Simulation summary

| Crystal | System | Theory | Remark | Result |
|---|---|---|---|---|
| ruthenium(0001) carrying a quarter monolayer of oxygen in hcp hollows, (2×2) | band of the antisymmetric N-C stretch of CH3 bonded to N (mixed with the rock of CH3 bonded to N; the lower in wavenumber of 2 such; one mode per cell) at the reacting site after the step Hf(NMe2)4 → Hf(NMe2)3* + NMe2*, A$_{cell}$ = 1.0 nm² | rev-vdW-DF2 | such values missed their lab check in r2SCAN+rVV10; the product may have lower forms | harmonic wavenumber 1003 cm-1 |
| HCOOH* → HCOO* + H* on Ir(111) already carrying 7.8 × 10¹⁴ CO/cm² | lateral cell area: 1.03 nm² | r²SCAN+rVV10//rev-vdW-DF2 | not checked against measurements | reaction energy (each species adsorbed separately) -0.68 eV |
| A-La$_2$O$_3$ | complex formed by lanthanum-site aluminum and lanthanum-site yttrium, net charge 0 e | r2SCAN | - | Bader charge of La (one atom 3.3 Å from the defect's centre) 2.09 e; Bader charge of O (one atom 3.3 Å from the defect's centre) -1.44 e; Bader charge of O (one atom 4.0 Å from the defect's centre) -1.45 e; Bader charge of O (mean over 2 atoms 4.3 Å from the defect's centre) -1.41 e; Bader charge of La (one atom 4.4 Å from the defect's centre) 2.10 e; Bader charge of La (one atom 4.5 Å from the defect's centre) 2.11 e |
| freestanding Ga$_2$O$_3$ membrane with (010) faces and 10 cation layers, taken from the β polymorph (C2/m) | planes indexed using lattice constants 12.2, 3.0, 5.8 Å, after adsorption of 2 H$_2$O on each face of the 69 Å² cell | r²SCAN+rVV10 | not checked against measurements; sensitive to the arrangement of H | spacing between cation layers 7 and 8 (counted from the face with the higher vacuum level) 1.492 Å; spacing between cation layers 8 and 9 (counted from the face with the higher vacuum level) 1.600 Å; spacing between cation layers 9 and 10 (counted from the face with the higher vacuum level) 1.353 Å |